DFT results

crystal	space group	system	theory	remark	result	experimental value
In2PAs	P213	-	PET-OMat-S (machine-learned potential)	-	E_f -0.11 eV per atom	-
TaSe2	P63/mmc	-	r2SCAN+rVV10	doubtful	mean density of states in a window of roughly ±0.4 eV centred on EF 0.619 states/eV per atom	-
tungsten molybdenum sulfide W2MoS6	Cm	atomically thin sheet, 1 layer	PBE	-	VBM depth below vacuum 5.77 eV	-
V2N	I41/amd	-	PBE	-	average volume per atom 10.8 Å³/atom	-
L12 Al3Y	Pm-3m	-	WC	-	mean density of states in a window of roughly ±0.4 eV centred on EF 0.310 states/eV per atom	-
Ge3Si3N8	C2	neutral V_{Ge} defect (site 1 of 2), 28-atom cell	PBEsol	-	net μ_spin per cell 4 μ_B; max. atomic spin moment ms 0.438 μ_B	-
GaIn2AsSb2(010) surface	Imm2	20.2 Å film	PBE+D3	doubtful: it includes the strain energy of another functional's geometry	surface energy σ 0.54 J/m2	-
MoSSe	Pm	sheet, 2 layers	HSE06@PBE	doubtful	electron affinity χ 3.95 eV	-
indium gallium aluminum nitride In2GaAlN4	Pm	Si_{Ga} defect, 1 in 4	PBE	-	a 5.465 Å; lattice parameter b 3.331 Å; c-axis lattice parameter 5.864 Å; average nearest-neighbor distance at the 4-coordinate dopant site 1.794 Å; relative change in mean atomic volume -0.710 %	-
B2 RuZr(110) surface	-	9.1 Å film	PBEsol	-	average nearest-neighbour interatomic distance 2.720 Å; slab thickness d between the centres of the outermost atoms 6.909 Å; shortest interatomic distance 2.639 Å	-
CuAu-ordered GaInP2	P-4m2	-	PBEsol	-	a 3.987 Å; c-axis lattice parameter 5.684 Å	-
silver aluminum telluride AgAlTe2	P3m1	(11-20) surface plane, 8.8 Å film	PBEsol	-	average nearest-neighbour interatomic distance 2.626 Å; slab thickness d between the centres of the outermost atoms 8.083 Å; shortest interatomic distance 2.513 Å	-
LiMg3Ag4 intermetallic	Im-3m	Mn_{Li} defect, 1 in 4	PBE	-	mean density of states in a window of roughly ±0.4 eV centred on EF 0.358 states/eV per atom; DOS spin polarization near EF -17.32 %; net μ_spin per cell 4.036 μ_B; max. atomic spin moment ms 4.003 μ_B	-
ZnHgSSe(11-20) surface	P3m1	6.0 Å film	PBEsol	-	VBM depth below vacuum 5.80 eV	-
hafnium indium nitride Hf3InN4	Pm-3m	Sn_{In} defect, 1 in 4	WC	-	mean density of states in a window of roughly ±0.4 eV centred on EF 0.283 states/eV per atom	-
Cd4HgTeSe4	Cm	-	PET-OMat-S+D3(BJ) (machine-learned potential)	-	Voigt–Reuss–Hill shear modulus 13.12 GPa; Young's modulus (Voigt–Reuss–Hill average) 36.00 GPa; largest normal-mode wavenumber at the simulation cell's Brillouin-zone center 190.6 1/cm; mixing enthalpy with respect to Imm2 Cd4HgTe5 and Imm2 Cd4HgSe5 9.550 meV/atom; Poisson's ratio (Voigt–Reuss–Hill average) 0.372; polycrystalline longitudinal sound velocity 3.260 km s⁻¹	-
β-MoSi2	P6222	(0001) surface, 8.8 Å film	PET-OMAD-S (machine-learned potential)	-	surface energy σ 1.92 J/m2	-
Cd5S2SeTe2	R3m	-	SevenNet-l3i5 (machine-learned potential)	without LO-TO splitting	highest phonon wavenumber at q = 0 (without LO–TO splitting) 253 1/cm	-
ferroelectric LiNbO3	R3c	-	HSE06	-	calculated band gap 4.87 eV	optical gap = 3.72 eV (single crystal, undoped)
In(111) surface	Im-3m	6.6 Å film	r2SCAN+SOC	-	surface energy σ 0.36 J/m2	In (I4/mmm): mean surface energy = 0.63 J/m² (generally measured just below the melting point)
wurtzite ZnS(10-10) surface	P63mc	13.3 Å film	LDA	doubtful: it includes the strain energy of another functional's geometry	surface energy σ 0.65 J/m2	-
Li4CaN2	I41/amd	(110) surface, 6.6 Å film	PBEsol	-	average nearest-neighbour interatomic distance 1.947 Å; slab thickness d between the centres of the outermost atoms 5.216 Å; shortest interatomic distance 1.810 Å	-
FePt2Ni intermetallic	Pmmm	(110) surface plane, 4.3 Å film	PBEsol	-	mean density of states in a window of roughly ±0.2 eV centred on EF 1.212 states/eV per atom; DOS spin polarization near EF -40.88 %; max. atomic spin moment ms 3.142 μ_B	-
VMoPt4	C2/m	-	MACE-MPA-0 (machine-learned potential)	without LO-TO splitting	highest phonon wavenumber at q = 0 (without LO–TO splitting) 233 1/cm	-